DFT results

magnesium orthosilicate (Mg₂SiO₄) (space group P3̄m1), Pb_{Si} center, 1 in every 4 substituted | r2SCAN meta-GGA | cell length a: 5.981 angstrom | lattice parameter c: 4.942 angstrom | avg. dopant–NN distance (4 neighbors): 2.045 angstrom | volume change per atom: 5.470 %
Ga₄PdRh₃La₂ (space group C222), Ge_{Ga} center (site 1 of 3), 1 in every 12 substituted | r2SCAN meta-GGA | density of states within about 0.4 eV of the Fermi energy: 0.597 states/eV per atom